According to DFT-PBEsol, trigonal MgTlO6I (P312) (remark: doubtful) has an ε(0) of 15.5.